Computed values

## monoclinic CrHfS2Te2 in P2/m, sheet, 1 layer
PBEsol results
WF: 5.3 eV